First-principles data

CuGaCl4 (Pna21, #33) by r²SCAN → band centre from the valence band top (filled shells, Cl 3p) -3.95 eV
GaIrS3 (P21/m, #11) by r2SCAN+rVV10 → band centre from the valence band top (filled shells, S 3p) -3.88 eV
RbTlGe2Cl6 (C2/c, #15) by r2SCAN+rVV10 → band centre from the valence band top (filled shells, Ge 4s) -5.24 eV, electrons per atom (filled shells, Ge 4p) 1.7, electrons per atom (filled shells, Cl 3p) 5.4, band centre from the valence band top (filled shells, Cl 3p) -2.11 eV
RbTlRuBr6 (P312, #149) by r2SCAN+rVV10 → band centre from the valence band top (filled shells, Ru 4d) -1.70 eV, electrons per atom (filled shells, Br 4p) 5.3, band centre from the valence band top (filled shells, Br 4p) -2.85 eV
KTl2Br4 (P2/m, #10) by r2SCAN+rVV10 → band centre from the valence band top (filled shells, Br 4p) -2.12 eV
Rb3PbCl5 (Pnma, #62) by r2SCAN+rVV10 → band centre from the valence band top (filled shells, Cl 3p) -1.10 eV
Rb3KCe2Se6 (C2/m, #12) by r2SCAN+rVV10 → band centre from the valence band top (filled shells, Ce 4f) -0.70 eV, electrons per atom (filled shells, Se 4p) 4.8, band centre from the valence band top (filled shells, Se 4p) -1.22 eV
Ce5C2Cl9 (P-1) by r2SCAN+U → band centre from the valence band top (filled shells, Cl 3p) -4.40 eV
KInS2 (C2/c, #15) by r2SCAN+rVV10 → band centre from the valence band top (filled shells, S 3p) -1.37 eV
Li2AgSbBr6 (R3, #146) by r2SCAN+rVV10 → band centre from the valence band top (filled shells, Br 4p) -2.40 eV
SrAg2PbCl8 (P-1, #2) by r2SCAN+rVV10 → band centre from the valence band top (filled shells, Cl 3p) -2.27 eV
CeHgI6 (P-31m, #162) by r2SCAN+rVV10 → band centre from the valence band top (filled shells, I 5p) -1.40 eV
Ag2ZnSiS4 (Pmn21) by r²SCAN → band centre from the valence band top (filled shells, S 3p) -3.36 eV
CsBiSe2 (R-3m, #166) by r2SCAN+rVV10 → band centre from the valence band top (filled shells, Se 4p) -1.44 eV
Rb3NaNp2Te6 (C2/m, #12) by r2SCAN+rVV10 → band centre from the valence band top (filled shells, Te 5s) -9.56 eV, electrons per atom (filled shells, Te 5p) 4.7, band centre from the valence band top (filled shells, Te 5p) -1.15 eV
CrSnSe2 (P1, #1) by r²SCAN → band centre from the valence band top (filled shells, Se 4p) -3.04 eV
Cs2TlBr5 (Pnma, #62) by r2SCAN+rVV10 → band centre from the valence band top (filled shells, Br 4p) -1.30 eV
Cu2HgSiS4 (Pmn21, #31) by r²SCAN → band centre from the valence band top (filled shells, S 3p) -4.21 eV
PdSnI4 (C2/c, #15) by r2SCAN+rVV10 → band centre from the valence band top (filled shells, I 5p) -2.18 eV
K2MnZr3S8 (R3m, #160) by r2SCAN+rVV10 → band centre from the valence band top (filled shells, S 3p) -2.85 eV
BaSb2S4 (Cc) by r2SCAN+rVV10 → band centre from the valence band top (filled shells, S 3p) -2.20 eV
ThTa6Cl18 (R-3, #148) by r2SCAN+rVV10 → band centre from the valence band top (filled shells, Cl 3p) -4.81 eV
RbPuSnSe3 (P21/m) by r2SCAN+rVV10 → band centre from the valence band top (filled shells, Sn 5s) -6.59 eV, electrons per atom (filled shells, Sn 5p) 2.0, electrons per atom (filled shells, Se 4p) 4.6, band centre from the valence band top (filled shells, Se 4p) -2.73 eV
CsScP2Se7 (C2) by r2SCAN+rVV10 → band centre from the valence band top (filled shells, Se 4p) -1.99 eV
PdThTe2 (P3m1) by r2SCAN+rVV10 → band centre from the valence band top (filled shells, Te 5s) -11.00 eV, electrons per atom (filled shells, Te 5p) 4.3, band centre from the valence band top (filled shells, Te 5p) -2.51 eV
Ce2CoTiS5 (Cmc21) by r²SCAN → band centre from the valence band top (filled shells, Ti 3d) -2.66 eV, electrons per atom (filled shells, S 3p) 4.7, band centre from the valence band top (filled shells, S 3p) -4.01 eV
Rb2BeSiTe4 (Fddd, #70) by r2SCAN+rVV10 → band centre from the valence band top (filled shells, Te 5p) -1.96 eV
SrYAuTe2Se (Cmcm) by r2SCAN+rVV10 → band centre from the valence band top (filled shells, Te 5p) -2.57 eV, electrons per atom (filled shells, Se 4p) 4.9, band centre from the valence band top (filled shells, Se 4p) -3.35 eV